Simulation summary

- amorphous phase of In-Ga-Zn-O with 1:3:6 cation stoichiometry, O atom (bonded to 3 Zn; 2.97 Å from the defect) at an O vacancy holding one H (charge -1; as H on metal; the missing O was bonded to 2 Ga and 2 Zn; nearest metals Ga at 1.3 Å, Zn at 1.8 Å, Zn at 2.0 Å, Zn at 3.1 Å and Ga at 3.6 Å): r²SCAN (remark: such values missed their lab check; a learned potential made the glass; metals trap two of the electrons, and in HSE06 such forms are almost never as stable as charge +1; includes a lasting rearrangement of the glass) ¹⁷O quadrupolar coupling constant C_Q 4.26 MHz, asymmetry parameter of the nuclear quadrupole interaction 0.47
- InGaZnO4 (amorphous, low density, 5.53 g/cm³), O atom (bonded to 1 In, 1 Ga and 1 Zn; to 1 In, 1 Ga and 2 Zn without the defect; 3.09 Å from the defect) at an O vacancy (charge +2; the missing O was bonded to 2 In, 1 Ga and 1 Zn; nearest metals Ga at 2.2 Å, In at 2.3 Å, In at 2.6 Å, Zn at 3.7 Å and Zn at 3.7 Å): LAK on r2SCAN geometries (remark: such values missed their lab check; a learned potential made the glass; includes a lasting rearrangement of the glass) ¹⁷O quadrupolar coupling constant C_Q 4.45 MHz
- amorphous phase of In-Ga-Zn-O with 1:1:2 cation stoichiometry, O atom (bonded to 1 In, 1 Ga and 2 Zn; 3.74 Å from the defect) at an O vacancy (charge 0; the missing O was bonded to 1 In and 2 Zn; nearest metals In at 1.8 Å, Zn at 1.8 Å, Zn at 2.2 Å, Zn at 2.8 Å and In at 3.4 Å): LAK on r2SCAN geometries (remark: such values missed their lab check; a learned potential made the glass) ¹⁷O quadrupolar coupling constant C_Q -3.11 MHz
- amorphous indium gallium oxide with an atomic In:Ga ratio of 1:5, O atom (bonded to 3 Ga; to 1 In and 2 Ga without the defect; 2.70 Å from the defect) at interstitial H (charge -1; as a hydroxyl; nearest metals Ga at 2.4 Å, Ga at 2.7 Å, In at 2.7 Å, Ga at 2.9 Å and Ga at 3.6 Å): LAK on r2SCAN geometries (remark: such values missed their lab check; a learned potential made the glass; metals trap two of the electrons, and in HSE06 such forms are almost never as stable as charge +1; includes a lasting rearrangement of the glass) ¹⁷O quadrupolar coupling constant C_Q 4.71 MHz